Calculated properties

Q: What does DFT-r2SCAN give for a neutral copper-site vacancy (V<sub>Cu</sub>) in alpha-CuAlCl<sub>4</sub> (supercell size: 24 atoms)?
A: The net spin magnetization integrated over the cell is 1 μB and the largest on-site spin moment is 0.271 μB.

Q: What does DFT-r2SCAN give for a lead atom occupying an indium lattice site (Pb<sub>In</sub>) in YScInN<sub>3</sub> (P3m1) (1 out of 4)?
A: The net spin magnetization integrated over the cell is 0.916 μB and the largest on-site spin moment is 0.200 μB.

Task: estimate the LAK result for a neutral tantalum-site vacancy (V<sub>Ta</sub>) (site 2 of 2) in KLiTa<sub>2</sub>O<sub>6</sub> (C2) (supercell size: 30 atoms) (remark: doubtful: the moment doesn't fit the electron count, so bands are partly filled on this k-mesh).
Answer: net spin magnetization integrated over the cell 1.987 μB and largest on-site spin moment 0.580 μB

Q: What does DFT-PBEsol give for a nitrogen atom occupying an oxygen lattice site (N<sub>O</sub>) (next to 1 Sb and 1 Ta) in K<sub>2</sub>TaSbO<sub>6</sub> (P4/mmm) (x_N = 16.7%)?
A: The net spin magnetization integrated over the cell is 1 μB and the largest on-site spin moment is 0.249 μB.

Q: What does r2SCAN+D3(BJ) give for a carbon atom occupying a nitrogen lattice site (C<sub>N</sub>) (site 2 of 6) in InAl<sub>2</sub>N<sub>3</sub> (Cm) (1 out of 18)?
A: The net spin magnetization integrated over the cell is 1 μB and the largest on-site spin moment is 0.342 μB.

Q: What does DFT (LDA) give for a neutral tantalum-on-scandium antisite (Ta<sub>Sc</sub>) in wolframite-type ScTaO<sub>4</sub> (supercell size: 24 atoms) (remark: doubtful: the moment doesn't fit the electron count, so bands are partly filled on this k-mesh)?
A: The net spin magnetization integrated over the cell is 1.818 μB and the largest on-site spin moment is 0.730 μB.

Q: What does DFT-HSE06 give for a neutral Si vacancy (site 2 of 7) in Ge5Si7 (Cm) (36-atom cell) (remark: doubtful)?
A: The net spin magnetization integrated over the cell is 0.500 μB and the largest on-site spin moment is 0.134 μB.

Task: estimate the DFT-r2SCAN result for an arsenic atom occupying a selenium lattice site (As<sub>Se</sub>) in Bi<sub>2</sub>O<sub>2</sub>Se (I4/mmm) (1 out of 5) (remark: doubtful).
Answer: net spin magnetization integrated over the cell 1 μB and largest on-site spin moment 0.265 μB